DFT results

compound	space group	case	theory	remark	result
hexagonal Ca6Ta7N14 (calcium tantalum nitride)	P63/m, No. 176	-	DFT-r2SCAN	-	shear modulus 111 GPa; E 281 GPa
Cd2InAsS2	Cmc21	(110) surface	r²SCAN+rVV10	-	surface energy per unit area 0.56 J m-2
tetragonal intermetallic Hg2In3	I4/mmm, No. 139	-	DFT-r2SCAN	-	mass per unit volume 9.71 g/cm³; signed distance to the hull of all other phases (positive above) 35 meV per atom; atomization energy per atom 1.61 eV/atom; DOS(E_F) 0.45 per eV per atom
tetragonal HgAs2 (mercury arsenide)	P43212, No. 96	-	DFT-r2SCAN	-	V/N 26.4 Å3/atom
tetragonal GaCrTeO6	P42nm, No. 102	temperature: 300	r²SCAN+U	without scattering by spins	lattice thermal conductivity along the most conductive direction at 300 K (BTE, r2SCAN+U) 29.94 W/mK; average κ_L at 300 K without isotope scattering (r2SCAN+U, phonon BTE) 28.30 W/mK; BTE-calculated LTC along the a axis at 300 K using r2SCAN+U 26.42 W/mK; lattice contribution to the thermal conductivity along b at 300 K (Peierls–Boltzmann equation, r2SCAN with a Hubbard U correction) 26.42 W/mK; κ_ph ∥ c (300 K, BTE, r2SCAN with Hubbard U) 29.94 W/mK
Ca2CrRe2O12	Pbcn	-	DFT-r2SCAN	-	shear modulus 9 GPa; E 21 GPa
monoclinic KPS2	Cc, No. 9	-	r²SCAN, static, by perturbation theory	-	static Kurtz–Perry effective NLO coefficient d_KP 5.48 pm/V; static SHG d_max (parallel polarizations) 9.96 pm/V
hexagonal InWN2 (indium tungsten nitride)	P-6m2, No. 187	-	DFT-r2SCAN	-	K_0 159 GPa